Calculated properties

With PET-OMAD-S (machine-learned potential), we obtain for Sc3Al2InN6 (space group P1) (ordered variant in Cm) a volume per atom of 10.5 A^3/atom.

With PET-OMAD-S (machine-learned potential), we obtain for ordered Ta0.5Nb0.5P (space group Imm2) (ordered Imm2 structure with 50% unlike-atom pairs) a volume per atom of 15.5 A^3/atom.